Calculated properties

Formula, Space group, System, Theory, Remark, Result
amorphous InGaZnO4 of low density (4.75 g/cm³), -, "O atom (bonded to 1 Ga and 2 Zn; 3.69 Å from the defect) at an O vacancy holding two H (charge +2; as one H on metal and a hydroxyl; the missing O was bonded to 1 In, 1 Ga and 1 Zn; nearest metals Ga at 1.8 Å, In at 2.1 Å, Zn at 2.6 Å, Ga at 3.1 Å and Zn at 3.8 Å)", r2SCAN, such values missed their lab check; a learned potential made the glass, quadrupole coupling C_Q of ¹⁷O 4.61 MHz; field-gradient asymmetry η 0.56
"WCl₅ adsorbed on the clean, buckled-dimer Si(100)-p(2×2) surface", -, "coverage 0.85 per nm², intact", HSE06-D3//r²SCAN+rVV10, "the same calculation in r2SCAN+rVV10 missed its lab check; at best metastable, as a reacted form is lower in r2SCAN+rVV10", adsorption energy (negative if bound) -3.78 eV
tetragonal-phase HfO₂ with space group P42/nmc, -, "clamped to the polar phase's (001) plane at 0% biaxial strain, in its own lowest orientation", RPA@r²SCAN on r²SCAN+rVV10 geometries, the same calculation in r2SCAN+rVV10 missed its lab check, energy relative to the polar Pca21 film 83.0 meV per formula unit
"In-Ga-Zn oxide (amorphous, 2:1:3 metal atomic ratio)", -, "O atom (bonded to 1 In, 1 Ga and 1 Zn at 1.87 to 2.22 Å), defect-free, quenched sample 2", LAK on r²SCAN geometries, such values missed their lab check; a learned potential made the glass, quadrupole coupling C_Q of ¹⁷O 4.05 MHz
isolated system of one neutral vanadium atom and one neutral palladium atom, -, lowest electronic state found, scalar-relativistic r²SCAN, -, highest occupied orbital energy (0.25 Å apart) -2.12 eV; highest occupied orbital energy (0.3 Å apart) -3.91 eV; highest occupied orbital energy (0.35 Å apart) -3.63 eV; highest occupied orbital energy (0.4 Å apart) -3.39 eV; highest occupied orbital energy (0.45 Å apart) -3.30 eV; highest occupied orbital energy (0.5 Å apart) -3.05 eV
gaseous Al(tBu), -, name: (tert-butyl)aluminium, ωB97X-D3(BJ), -, zero-point energy 3.264 eV
Rh(CH₃CH(CH₂)CH₃)* → Rh* + CH₃CH(CH₂)CH₃* over the Al/Rh-terminated RhAl (110) surface, -, -, rev-vdW-DF2, this method missed its lab check, activation barrier from the adsorbed reactant 0.89 eV
gaseous Nb(O)Me, -, name: methyloxoniobium, ωB97M-V//ωB97X-D3(BJ), -, ground-state spin multiplicity 3
"CH₃O* -> CH₃* + O* on IrSi(011) with Si termination, in the b < a < c setting", -, -, optB88-vdW//rev-vdW-DF2, not checked against measurements, reaction energy (each species adsorbed separately) 0.13 eV
gas-phase reaction Co(CO)2(NO)(CNMe) → Co(CO)2(NO) + CNMe, -, CNMe: methyl isocyanide, ωB97M-V//PBE0-D3(BJ), this method missed its lab check; the functionals disagree widely; spin-contaminated, bond dissociation enthalpy at 298 K 133.2 kJ/mol; Gibbs energy of reaction at 298 K and 1 bar 88 kJ/mol; Gibbs energy of reaction at 500 K and 1 bar 55 kJ/mol; Gibbs energy of reaction at 700 K and 1 bar 22 kJ/mol
"Ge-H bond breaking on germanium with H2O as the attacking species (Ge(GeH₃)₂F-H cluster, aq.)", -, "3 further explicit waters, in pure water, associative path", LC-ωPBE-D3(BJ)/SMD//B3LYP-D4, this method missed its lab check, "Gibbs energy of the reactant complex relative to the separated reactants (25 °C) 20.9 kJ/mol; Gibbs energy of the intermediate relative to the separated reactants (adduct, 25 °C) 18.7 kJ/mol; Gibbs energy of the second transition state relative to the separated reactants (Ge-H breaks and 4 H transfers, 25 °C) 138.7 kJ/mol; Gibbs energy of the product complex relative to the separated reactants (25 °C) 2.6 kJ/mol"
W(110) (clean surface), -, "MoCl5 adsorbed on a full inhibitor layer of butyltrihydroxysilane (bound by Si(nBu)(OH)3 → SiC4H11O3* + ½ H2; 5.4 per nm²), less one molecule per cell,, 1.48 nm² cell", transition-state theory on r²SCAN+rVV10, "not checked against measurements; each molecule is taken to wait as the bound ion; the adsorbed precursor is ionized, so this holds only at about one per cell; the reference layer relaxed to a lower form; with estimated vibrations", Arrhenius activation energy of molecular desorption (400 °C) 2.58 eV; log10 of the prefactor of molecular desorption in s⁻¹ (400 °C) 16.8; log10 of the rate constant of molecular desorption in s⁻¹ (250 °C) -8.0; log10 of the rate constant of molecular desorption in s⁻¹ (400 °C) -2.5; log10 of the rate constant of molecular desorption in s⁻¹ (550 °C) 1.0
Al₂Ti, Cmmm, "stoichiometric crystal, with the a axis shorter than b", r²SCAN + transition-state theory with r²SCAN vibrations, this method missed its lab check on diffusion in compounds; uses lower magnetic states in which it wasn't relaxed; a lower path may exist, Arrhenius activation energy at 300 °C of the net-transport (not tracer) diffusivity of whole formula units (along a) 3.81 eV; log10 of the net-transport (not tracer) diffusivity of whole formula units in cm²/s at 100 °C (along a) -51.6; log10 of the net-transport (not tracer) diffusivity of whole formula units in cm²/s at 300 °C (along a) -33.7; log10 of the net-transport (not tracer) diffusivity of whole formula units in cm²/s at 400 °C (along a) -28.7; prefactor of the net-transport (not tracer) diffusivity of whole formula units (along a) 0.7 cm²/s; activation volume of the net-transport (not tracer) diffusivity of whole formula units (along a) 1.14 atomic volumes
stack of monoclinic HfO2(010) between TiN(001) electrodes with 7.5 more O per nm², -, -, LAK, one small model of the interface, number of Bader electrons gained by the electrode per interface area -8.46 per nm²
SiH₃–NHSiH₃ in an aqueous environment, -, before any attack on the bond shown by the dash, ωB97M-V/SMD//B3LYP-D4, -, Si-N Wiberg bond order (bond to the leaving group) 0.82; intrinsic atomic orbital charge on the central Si 0.95 e; intrinsic atomic orbital charge on the leaving N -1.19 e; HOMO energy -9.619 eV; LUMO energy (may be a diffuse state) 1.093 eV
a-TiO₂ with a surface OH coverage of 4.1 per nm², -, "reaction O-H* + SiMe2(NMe2)2 → O-SiMe2(NMe2)* + HNMe2 (SiMe2(NMe2)2 = bis(dimethylamino)dimethylsilane), 1.46 nm² cell, gas at 10 Pa", transition-state theory on r²SCAN+rVV10, not checked against measurements; one patch of a glass that a learned potential made, Arrhenius activation energy of desorption of the gaseous product (250 °C) 0.52 eV; log10 of the prefactor of desorption of the gaseous product in s⁻¹ (250 °C) 15.9; log10 of the rate constant of desorption of the gaseous product in s⁻¹ (250 °C) 10.8
"indium zinc oxide (amorphous, 2 In per 1 Zn)", -, "In atom (neighbours O at 2.08, 2.08, 2.09 and 2.16 Å; nearest metal In at 3.17 Å; 2.12 Å from the defect) at an O vacancy (charge +1; the missing O was bonded to 3 In; nearest metals In at 1.9 Å, In at 2.1 Å, In at 2.2 Å, Zn at 3.5 Å and Zn at 3.6 Å)", HSE06 on r²SCAN geometries, a learned potential made the glass; the structure isn't a minimum in HSE06; it may ionize in a larger cell; this form is never the stable one in HSE06, net s spin on the atom (in its PAW sphere) 0.020 electrons; net p spin on the atom (in its PAW sphere) 0.012 electrons; net d spin on the atom (in its PAW sphere) 0.006 electrons
B substituting for Si at the coincidence interface of Si-terminated NiSi2(111) with Ti-terminated TiN(111), -, "one solute atom per 0.88 nm², matched at 7:12 surface cells, rotated by 10.9°, TiN strained by -2.8% and -2.8%", r2SCAN, "this method missed its lab check; an idealized interface, with no sites tried inside the TiN; the conductor would break within itself first", Rice-Wang change in the work of separation per solute atom (negative if embrittling) (solute on the TiN fracture surface) 0.85 eV; change in the work of separation per area (solute on the TiN fracture surface) 0.15 J/m²
elementary step SiH₂Cl₂* + * → SiH₂Cl* + Cl* on tetragonal WSi₂(112) with Si termination, -, -, optB88-vdW//rev-vdW-DF2, not checked against measurements, reaction energy (each species adsorbed separately) -1.26 eV
"zinc–oxygen bond breaking in Zn(OH)(H₂O)₂–OZn(OH)(H₂O)₂ on reaction with H₂SO₄ in water (cluster model of an oxide of indium, gallium, zinc or tin, for example IGZO or ITO)", -, "3 further explicit waters, etchant at 1 mol/L, its parts already together, an alternative to the lowest path found, a path on which the metal first binds the new group", PBE0-D3(BJ)/SMD//B3LYP-D4, "this method missed its lab check; the metal has fewer neighbors than in many solids, so may react far more easily than its film; the metal may hold too few waters; ωB97M-V's barriers on metals are below measured ones; forms with a further bridge, which can be much lower, were left out", Gibbs energy barrier at 25 °C (largest rise from the reactants or any minimum reached first) 43.5 kJ/mol
a free-standing (111) film of 2 cation layers cut from cubic (Fm-3m) ZrO2, -, "bare, held to its symmetry", r²SCAN+rVV10, not checked against measurements; keeps its phase only while its symmetry is held, mean bond length of O bound to 3 cations (at the surface) 2.22 Å; mean Bader charge of O bound to 3 cations (at the surface) -1.35 e; mean bond length of O bound to 4 cations (at the surface) 2.18 Å; mean Bader charge of O bound to 4 cations (at the surface) -1.33 e
rutile GeO₂, P4₂/mnm, "fluorine-for-oxygen substitution (F_O), charge +1, no free-carrier scattering, 1e20 defects/cm³", r²SCAN + T-matrix and Boltzmann transport, this method missed its lab check on dopants that give free carriers; the defect's scattering is probably a little low, mean phonon-defect scattering rate (1.5 THz) 0.098 ns⁻¹; mean phonon-defect scattering rate (2 THz) 0.34 ns⁻¹; mean phonon-defect scattering rate (3 THz) 2.3 ns⁻¹; mean phonon-defect scattering rate (4 THz) 11 ns⁻¹; mean phonon-defect scattering rate (6 THz) 24 ns⁻¹; mean phonon-defect scattering rate (8 THz) 47 ns⁻¹
Ti(OMe)4 adsorbed on amorphous SiO2 with 4.1 OH per nm², -, "coverage 0.69 per nm², intact", r²SCAN+rVV10, "one small patch, and a learned potential made the glass; the surface is metastable, as it has a lower form", deformation energy of the surface 2.76 eV; deformation energy of the adsorbate 1.65 eV; interaction energy of the deformed adsorbate and surface -5.85 eV; nonlocal dispersion term of the adsorption energy -0.47 eV
interstitial F in amorphous In-Zn oxide (In:Zn = 1:5), -, "at a site where it rests at charge -1 as a fluoride ion, with F bonded to Zn at 2.06 Å, Zn at 2.07 Å, Zn at 2.08 Å, Fermi level at the conduction band minimum, against ½F2", HISS, a learned potential made the glass; not checked against measurements; one site in one model, formation energy (charge -1) -4.06 eV
vacuum-separated Hf₀.₅Zr₀.₅O₂ (011) slab containing 8 cation planes and constructed from the non-centrosymmetric orthorhombic structure (space group Pca2_1), -, "polar axis c, Hf and Zr in alternate planes, with 2 × (O replaced by 2 F) on each face per 37 Å² cell", r²SCAN+rVV10, not checked against measurements, mean bond length of F bound to 1 cation (at the polarization's positive face) 1.89 Å; mean Bader charge of F bound to 1 cation (at the polarization's positive face) -0.66 e; mean bond length of F bound to 2 cations (at the polarization's positive face) 2.16 Å; mean Bader charge of F bound to 2 cations (at the polarization's positive face) -0.79 e; mean bond length of F bound to 3 cations (at the polarization's positive face) 2.24 Å; mean Bader charge of F bound to 3 cations (at the polarization's positive face) -0.77 e
a free-standing (10-10) film of 6 cation layers cut from wurtzite (P63mc) GaN, -, "2×1 cell, with 2 H2O taken up on each face per 33 Å² cell", r²SCAN+rVV10, not checked against measurements; sensitive to the arrangement of H; the k-mesh can miss a band edge, ionisation energy (mean of both faces) 6.49 eV; electron affinity (mean of both faces) 3.87 eV; calculated band gap (counting any surface states) 2.6 eV
HCOOH adsorbed on bare RuAl(110), -, "coverage 1.00 per nm², intact", vdW-DF2, "the same calculation in r2SCAN+rVV10 missed its lab check; at best metastable, as a reacted form is lower in r2SCAN+rVV10", adsorption energy (negative if bound) -0.32 eV
GaP, F4̄3m, "H interstitial at the (111) intrinsic stacking fault, charge +1", r²SCAN (VASP), -, Bader charge of H (on the lowest site in the fault) -0.5 e; shortest H-P distance (on the lowest site in the fault) 1.419 Å; Bader charge of H (far from the fault) -0.5 e; shortest H-P distance (far from the fault) 1.419 Å
"amorphous Si₃N₄ film surface with NH₂ and NH site densities of 4.3 and 4.3 nm⁻², respectively", -, "reaction [C5H7O2]* + Hf(NMe2)4 → NMe2* + [C5H7O2]Hf(NMe2)3 (Hf(NMe2)4 = tetrakis(dimethylamido)hafnium) at a full inhibitor layer of acetylacetone (enol) (bound by Hacac + NH2* → C5H7O2* + NH3; 3.4 per nm²), 1.16 nm² cell", r²SCAN+rVV10, "not checked against measurements; from a constrained structure, not a true saddle; its edge-sharing tetrahedra may be unusually reactive; one patch of a glass that a learned potential made; other bonds change too; the slab has a lower form", transition-state energy (relative to the separated reactants) 4.51 eV; activation barrier (from the adsorbed state) 5.55 eV
amorphous Ga2O3, -, "Ga atom (bonded to 5 O; 2.99 Å from the defect) at an O vacancy holding one H (charge -1; as H on metal; the missing O was bonded to 3 Ga; nearest metals Ga at 1.3 Å, Ga at 1.6 Å, Ga at 2.6 Å, Ga at 3.5 Å and Ga at 3.5 Å)", r2SCAN, "such values missed their lab check; a learned potential made the glass; metals trap two of the electrons, and in HSE06 such forms are almost never as stable as charge +1", quadrupole coupling C_Q of ⁷¹Ga 36.0 MHz; field-gradient asymmetry η 0.38
0.25 ML O(hcp)/Ru(0001)-(2×2), -, "C atom (bonded to 3 H and Si; one of 3 alike) of intact adsorbed trimethyl(pyrrolidino)silane, coverage 0.99 per nm²", RPBE ΔSCF on r²SCAN+rVV10 geometries, "its lab check passed, but had no case like this; the hole is probably overscreened in this small cell; a charge-transfer final state, so the main line may lie higher", "core-level C 1s binding energy (from the Fermi level, calibrated to one measured line) 284.72 eV"
SiFCH3* → SiCH3* + F* on the Si-terminated Mo3Si(110) surface, -, -, RPBE//rev-vdW-DF2, not checked against measurements, reaction energy (each species adsorbed separately) -0.11 eV